Computed values

hexagonal LiMg7 (P-6m2, #187), +1% biaxial strain in the (0001) plane, other dimensions held by PBEsol (remark: without LO-TO splitting) -> highest zone-center phonon 283 cm-1
D019 YAl3 (P6_3/mmc, #194) by LDA (remark: without LO-TO splitting) -> highest zone-center phonon 340 cm-1